[PBE0-D3(BJ) on r²SCAN+rVV10 geometries] amorphous LaAlO3, one H2O molecule, at one cell's bottleneck, centred 1.14 Å from the nearest atom of the undisturbed glass, closest contact H to O 1.40 Å (remark: not checked against measurements; a learned potential made the glass; bonds of the glass change; for the intact gas, which may also react with the glass; the gas reacts beyond the saddle; one of the path's saddles is unconfirmed, so the barrier may be too low; a lower path may be missing): activation energy of permeability (peak of the lowest-barrier path across the glass, gas-phase reference) = 1.56 eV, activation energy for diffusion, from the most stable site to the top of the easiest path through the glass = 2.68 eV
[r²SCAN+rVV10] Hf2Si2O5N2 (amorphous), one H2 molecule, at one cell's bottleneck, in a ring of 3 Hf, 4 Si, 3 N and 4 O atoms, centred 1.86 Å from the nearest atom of the undisturbed glass, closest contact H to O 2.13 Å (remark: not checked against measurements; a learned potential made the glass): activation energy of permeability (peak of the lowest-barrier path across the glass, gas-phase reference) = 0.76 eV, activation energy for diffusion, from the most stable site to the top of the easiest path through the glass = 0.87 eV, zero-point contribution to the permeation barrier = 0.13 eV
[PBE0-D3(BJ) on r²SCAN+rVV10 geometries] amorphous GeSe, one Ar atom, at one cell's bottleneck, in a ring of 11 Ge and 5 Se atoms, centred 1.83 Å from the nearest atom of the undisturbed glass, closest contact Ar to Se 3.00 Å (remark: not checked against measurements; a learned potential made the glass; the top is approximate, as no saddle converged): activation energy of permeability (peak of the lowest-barrier path across the glass, gas-phase reference) = 1.45 eV, activation energy for diffusion, from the most stable site to the top of the easiest path through the glass = 1.26 eV
[r²SCAN+rVV10] CaMgSi2O6 (amorphous), one N2 molecule, at one cell's bottleneck, in a ring of 2 Ca, 1 Mg, 4 Si and 7 O atoms, centred 2.17 Å from the nearest atom of the undisturbed glass, closest contact N to O 2.43 Å (remark: not checked against measurements; a learned potential made the glass; bonds of the glass change): activation energy of permeability (peak of the lowest-barrier path across the glass, gas-phase reference) = 1.64 eV, activation energy for diffusion, from the most stable site to the top of the easiest path through the glass = 2.03 eV, zero-point contribution to the permeation barrier = 0.06 eV
[r²SCAN+rVV10] Y2Si2O7 (amorphous), one Kr atom, at one cell's bottleneck, in a ring of 2 Y, 3 Si and 5 O atoms, centred 1.69 Å from the nearest atom of the undisturbed glass, closest contact Kr to O 2.53 Å (remark: not checked against measurements; a learned potential made the glass; bonds of the glass change): activation energy of permeability (peak of the lowest-barrier path across the glass, gas-phase reference) = 3.79 eV, activation energy for diffusion, from the most stable site to the top of the easiest path through the glass = 3.05 eV, zero-point contribution to the permeation barrier = 0.02 eV
[r²SCAN on r²SCAN+rVV10 geometries] GeS2 (amorphous), one Xe atom, at one cell's bottleneck, in a ring of 12 Ge and 12 S atoms, centred 2.73 Å from the nearest atom of the undisturbed glass, closest contact Xe to S 3.35 Å (remark: not checked against measurements; a learned potential made the glass; the top is approximate, as no saddle converged): activation energy of permeability (peak of the lowest-barrier path across the glass, gas-phase reference) = 0.85 eV, activation energy for diffusion, from the most stable site to the top of the easiest path through the glass = 0.93 eV
[r²SCAN on r²SCAN+rVV10 geometries] TiSi2O6 (amorphous), one NO molecule, at one cell's bottleneck, in a ring of 3 Ti, 3 Si and 6 O atoms, centred 2.16 Å from the nearest atom of the undisturbed glass, closest contact N to O 2.32 Å (remark: not checked against measurements; a learned potential made the glass; the search can miss sites where the gas takes an electron or reacts): activation energy of permeability (peak of the lowest-barrier path across the glass, gas-phase reference) = 0.95 eV, activation energy for diffusion, from the most stable site to the top of the easiest path through the glass = 1.11 eV
[r²SCAN+rVV10] ZrSiO4 (amorphous), one H2O molecule, at one cell's bottleneck, in a ring of 4 Zr, 3 Si and 7 O atoms, centred 1.6 Å from the nearest atom of the undisturbed glass, closest contact H to O 1.71 Å (remark: not checked against measurements; a learned potential made the glass; for the intact gas, which may also react with the glass): activation energy of permeability (peak of the lowest-barrier path across the glass, gas-phase reference) = 0.47 eV, activation energy for diffusion, from the most stable site to the top of the easiest path through the glass = 1.80 eV, zero-point contribution to the permeation barrier = 0.12 eV
[rev-vdW-DF2 on r²SCAN+rVV10 geometries] InGaZnO4 (amorphous), one Ar atom, at one cell's bottleneck, in a ring of 3 Ga, 1 In, 1 Zn and 5 O atoms, centred 1.09 Å from the nearest atom of the undisturbed glass, closest contact Ar to O 2.53 Å (remark: not checked against measurements; a learned potential made the glass; bonds of the glass change; a lower path may be missing; the top is approximate, as no saddle converged): activation energy of permeability (peak of the lowest-barrier path across the glass, gas-phase reference) = 4.08 eV, activation energy for diffusion, from the most stable site to the top of the easiest path through the glass = 2.59 eV
[PBE0-D3(BJ) on r²SCAN+rVV10 geometries] Al2SiO5 (amorphous), one H2O molecule, at one cell's bottleneck, in a ring of 5 Al, 3 Si and 8 O atoms, centred 1.45 Å from the nearest atom of the undisturbed glass, closest contact H to O 1.65 Å (remark: not checked against measurements; a learned potential made the glass; bonds of the glass change; for the intact gas, which may also react with the glass; one of the path's saddles is unconfirmed, so the barrier may be too low; a lower path may be missing): activation energy of permeability (peak of the lowest-barrier path across the glass, gas-phase reference) = 0.89 eV, activation energy for diffusion, from the most stable site to the top of the easiest path through the glass = 2.03 eV
[PBE0-D3(BJ) on r²SCAN+rVV10 geometries] amorphous MgAl2O4, one Kr atom (remark: not checked against measurements; a learned potential made the glass; in some cells a lower path may be missing, or the top is approximate, as no saddle converged): gas permeation barrier, taken as the maximum insertion energy along the easiest path through the glass with respect to the free gas (median of 5 supercells) = 5.51 eV, median diffusion barrier over 5 cells (highest point on the lowest-barrier path through the glass, relative to the lowest-energy site) = 3.88 eV
[rev-vdW-DF2 on r²SCAN+rVV10 geometries] amorphous SiO2 of ordinary density, built by bond switching, one HF molecule, at one cell's bottleneck, in a ring of 8 Si and 8 O atoms, centred 2.02 Å from the nearest atom of the undisturbed glass, closest contact H to O 1.50 Å (remark: not checked against measurements; the glass is a bond-switching model): activation energy of permeability (peak of the lowest-barrier path across the glass, gas-phase reference) = 0.35 eV, activation energy for diffusion, from the most stable site to the top of the easiest path through the glass = 0.82 eV
[r²SCAN on r²SCAN+rVV10 geometries] Al3O3N (amorphous), one triplet O2 molecule, at the limiting aperture of a single model cell, centered 1.4 Å from the closest atom of the undeformed glass, with a nearest contact of 1.93 Å from diffusant O to network Al (remark: not checked against measurements; a learned potential made the glass; bonds of the glass change; the search can miss sites where the gas takes an electron or reacts; for the intact gas, which may also react with the glass; the gas reacts beyond the saddle; the gas is partly an ion, which semilocal DFT favours; some of the gas's spin passes to the glass; a lower path may be missing): activation energy of permeability (peak of the lowest-barrier path across the glass, gas-phase reference) = 5.12 eV, activation energy for diffusion, from the most stable site to the top of the easiest path through the glass = 3.48 eV
[r²SCAN on r²SCAN+rVV10 geometries] amorphous Nb2O5, one N2 molecule (remark: not checked against measurements; a learned potential made the glass; in some cells a lower path may be missing): gas permeation barrier, taken as the maximum insertion energy along the easiest path through the glass with respect to the free gas (median of 5 supercells) = 2.28 eV
[rev-vdW-DF2 on r²SCAN+rVV10 geometries] SiBCN (amorphous, 8 at% H, model formula Si28B24N54C8H10), one Xe atom, at the limiting aperture of a single model cell, centered 1.73 Å from the closest atom of the undeformed glass, with a nearest contact of 2.35 Å from diffusant Xe to network H (remark: not checked against measurements; the glass is a bond-switching model; bonds of the glass change; what the saddle joins is unconfirmed; a structure isn't fully relaxed; the barrier is only a lower bound for its path; one of the path's saddles is unconfirmed, so the barrier may be too low): activation energy of permeability (peak of the lowest-barrier path across the glass, gas-phase reference) = 6.57 eV
[PBE0-D3(BJ) on r²SCAN+rVV10 geometries] As2Se3 (amorphous), one N2 molecule, at the limiting aperture of a single model cell, centered 2.36 Å from the closest atom of the undeformed glass, with a nearest contact of 2.76 Å from diffusant N to network Se (remark: not checked against measurements; a learned potential made the glass; one of the path's saddles is unconfirmed, so the barrier may be too low; a lower path may be missing): activation energy of permeability (peak of the lowest-barrier path across the glass, gas-phase reference) = 0.96 eV, activation energy for diffusion, from the most stable site to the top of the easiest path through the glass = 1.15 eV
[r²SCAN+rVV10] MgSiO3 (amorphous), one triplet O2 molecule, at one cell's bottleneck, in a ring of 3 Mg, 2 Si and 5 O atoms, centred 1.54 Å from the nearest atom of the undisturbed glass, closest contact O to Mg 1.97 Å (remark: not checked against measurements; a learned potential made the glass; bonds of the glass change; the search can miss sites where the gas takes an electron or reacts; the gas is partly an ion, which semilocal DFT favours; a lower path may be missing): activation energy of permeability (peak of the lowest-barrier path across the glass, gas-phase reference) = 2.97 eV, activation energy for diffusion, from the most stable site to the top of the easiest path through the glass = 2.98 eV, zero-point contribution to the permeation barrier = 0.07 eV
[rev-vdW-DF2 on r²SCAN+rVV10 geometries] La2Si2O7 (amorphous), one H2O molecule, at the limiting aperture of a single model cell, centered 1.57 Å from the closest atom of the undeformed glass, with a nearest contact of 1.39 Å from diffusant H to network O (remark: not checked against measurements; a learned potential made the glass; bonds of the glass change; for the intact gas, which may also react with the glass; what the saddle joins is unconfirmed; the barrier is only a lower bound for its path; a lower path may be missing): activation energy of permeability (peak of the lowest-barrier path across the glass, gas-phase reference) = 0.93 eV, activation energy for diffusion, from the most stable site to the top of the easiest path through the glass = 1.86 eV
[PBE0-D3(BJ) on r²SCAN+rVV10 geometries] amorphous SiO2 containing one OH for every six silicon atoms (simulated as Si36O75H6), one Cl2 molecule, at the limiting aperture of a single model cell, centered 0.73 Å from the closest atom of the undeformed glass, with a nearest contact of 2.31 Å from diffusant Cl to network H (remark: not checked against measurements; the glass is a bond-switching model): activation energy of permeability (peak of the lowest-barrier path across the glass, gas-phase reference) = 0.96 eV, activation energy for diffusion, from the most stable site to the top of the easiest path through the glass = 1.27 eV
[PBE0-D3(BJ) on r²SCAN+rVV10 geometries] amorphous GeSe2, one triplet O2 molecule, at one cell's bottleneck, centred 2.47 Å from the nearest atom of the undisturbed glass, closest contact O to Se 3.01 Å (remark: not checked against measurements; a learned potential made the glass; the search can miss sites where the gas takes an electron or reacts; the top is approximate, as no saddle converged): activation energy of permeability (peak of the lowest-barrier path across the glass, gas-phase reference) = 0.52 eV, activation energy for diffusion, from the most stable site to the top of the easiest path through the glass = 0.71 eV
[PBE0-D3(BJ) on r²SCAN+rVV10 geometries] Zr2Al2O7 (amorphous), one N2 molecule, at the limiting aperture of a single model cell, centered 1.51 Å from the closest atom of the undeformed glass, with a nearest contact of 2.17 Å from diffusant N to network O (remark: not checked against measurements; a learned potential made the glass; bonds of the glass change; for the intact gas, which may also react with the glass; the gas is partly an ion, which semilocal DFT favours; a lower path may be missing): activation energy of permeability (peak of the lowest-barrier path across the glass, gas-phase reference) = 5.85 eV, activation energy for diffusion, from the most stable site to the top of the easiest path through the glass = 4.20 eV
[PBE0-D3(BJ) on r²SCAN+rVV10 geometries] amorphous GeO2, one Ar atom, at one cell's bottleneck, in a ring of 7 Ge and 7 O atoms, centred 2.36 Å from the nearest atom of the undisturbed glass, closest contact Ar to O 2.77 Å (remark: not checked against measurements; a learned potential made the glass): activation energy of permeability (peak of the lowest-barrier path across the glass, gas-phase reference) = 0.68 eV, activation energy for diffusion, from the most stable site to the top of the easiest path through the glass = 0.89 eV
[PBE0-D3(BJ) on r²SCAN+rVV10 geometries] glassy SiO_x at x = 1.5 (Si44O66 structural model), one N2 molecule, at one cell's bottleneck, in a ring of 7 Si and 7 O atoms, centred 2.27 Å from the nearest atom of the undisturbed glass, closest contact N to O 2.54 Å (remark: not checked against measurements; the glass is a bond-switching model; the top is approximate, as no saddle converged): activation energy of permeability (peak of the lowest-barrier path across the glass, gas-phase reference) = 1.03 eV
[r²SCAN on r²SCAN+rVV10 geometries] borophosphosilicate glass (Si28B6P4O75, B:P:Si = 3:2:14), one Cl2 molecule, at one cell's bottleneck, in a ring of 8 Si, 1 B, 2 P and 11 O atoms, centred 1.82 Å from the nearest atom of the undisturbed glass, closest contact Cl to O 2.68 Å (remark: not checked against measurements; the glass is a bond-switching model): activation energy of permeability (peak of the lowest-barrier path across the glass, gas-phase reference) = 1.52 eV, activation energy for diffusion, from the most stable site to the top of the easiest path through the glass = 1.60 eV